DFT results

DFT-r2SCAN predicts that ZrRh5Ga4 intermetallic (P4/mmm, no. 123) has a N_4d(E_F) of Zr in states/(eV·Zr atom) of 1.12, a N_4d(E_F) of Rh in states/(eV·Rh atom) of 0.31, a N_4s(E_F) of Ga in states/(eV·Ga atom) of 0.034 and a N_4p(E_F) of Ga in states/(eV·Ga atom) of 0.097.

DFT-r2SCAN gives TaPd4Pt (C2/m) a N_5d(E_F) of Ta in states/(eV·Ta atom) of 1.13, a N_4d(E_F) of Pd in states/(eV·Pd atom) of 0.40 and a N_5d(E_F) of Pt in states/(eV·Pt atom) of 0.68.